1. Zr$_2$Fe$_3$Ga intermetallic (P6$_3$/mmc): GGA-PBE cell length a 5.016 Å, unit cell dimension c 8.190 Å, ρ 7.810 g/cc, mean nearest-neighbour (NN) spacing 2.605 Å
2. rock-salt mercury(II) sulfide, at 6 GPa: GGA-PBE cell length a 5.440 Å, ρ 9.600 g/cc, mean nearest-neighbour (NN) spacing 2.720 Å, shortest Hg–neighbor distance in the first coordination shell 2.720 Å, maximum first-shell Hg–neighbour separation r$_{max}$ 2.720 Å, relative change in volume ΔV/V$_0$ -7.145 % [expt.: HgS (P3121) at ambient pressure: density 8.09 g/cm³ (vermilion)]